Calculated properties

compound & space group & theory & average volume per atom [Å³/atom] \\
\hline
Sr2InBiO6 & C2/m & MACE-MPA-0 (machine-learned potential) & 14.8 \\
CaRhGe3 & I4mm & PBEsol & 19.0 \\